First-principles data

## ordered Al0.75Ga0.25N [Pm-3m, no. 221]
WC results
remark: doubtful: it includes the strain energy of another functional's geometry
energy relative to the composition-weighted average of AlN and GaN in their Fm-3m forms: 27.68 meV/atom